Simulation summary

Task: estimate the RPBE on rescaled rev-vdW-DF2 geometries result for one iodine atom incorporated on the nickel sublattice of NiSi at 3.3 Å below the Ni/Si-terminated (010) face (lattice parameters b < a < c) (remark: the same calculation in rev-vdW-DF2 missed its lab check on pure metals; metastable, as a structure with a displaced host atom lies over 1 eV lower; reference state: metastable, as a structure with a displaced host atom lies lower).
Answer: segregation energy (from the like site 5.0 Å deep, negative if this site is favored) -0.31 eV

Task: estimate the BEEF-vdW on rescaled rev-vdW-DF2 geometries result for Hf in place of one Si atom 0.4 Å below the Sc-terminated ScSi(010) surface (axes c < a < b) (remark: the same calculation in rev-vdW-DF2 missed its lab check on pure metals; run without spin, though it may be magnetic; reference state: run without spin, though it may be magnetic).
Answer: segregation energy (from the like site 5.4 Å deep, negative if this site is favored) -0.50 eV

Task: estimate the PBEsol on r2SCAN geometries result for interstitial He atom at a coherent twin interface on the (111) plane of platinum (Pt) (#225) (remark: not checked against measurements).
Answer: segregation energy (on the lowest site in the fault, negative if bound) -0.473 eV

Task: estimate the HSE06 on r2SCAN geometries (VASP) result for antimony on a boron site at a coherent twin boundary (CTB) on (111) in boron arsenide (BAs) (#216) (rotational twin, defect charge q = 0) (remark: not checked against measurements).
Answer: segregation energy (on the site nearest the fault plane, negative if bound) -0.025 eV and segregation energy (on the lowest site near the fault, negative if bound) -0.423 eV

Task: estimate the r2SCAN+rVV10 on rescaled rev-vdW-DF2 geometries result for Pd substituting for one Si atom in the outermost atomic layer of Si-terminated IrSi(011) (lattice parameters b < a < c) (remark: the same calculation in rev-vdW-DF2 missed its lab check on pure metals; reference state: a whole plane shifted sideways, so it may depend on the slab's size).
Answer: segregation energy (from the like site 4.5 Å deep, negative if this site is favored) -1.28 eV

Task: estimate the DFT (r2SCAN) result for Mn substituting for Ga at an extrinsic stacking fault (ESF) on (0001) in gallium nitride (GaN) (#186) (in the q = -1 charge state) (remark: not checked against measurements).
Answer: segregation energy (on the site nearest the fault plane, negative if bound, from the side of the polar fault on which the guest's energy is lower) 0.157 eV and segregation energy (on the lowest site near the fault, negative if bound, from the side of the polar fault on which the guest's energy is lower) 0.000 eV

Task: estimate the DFT (r2SCAN) result for copper on a hafnium site at an I2-type (0001) stacking fault in hafnium (Hf) (#194) (remark: not checked against measurements).
Answer: segregation energy (on the site nearest the fault plane, negative if bound) -0.136 eV and segregation energy (on the lowest site near the fault, negative if bound) -0.172 eV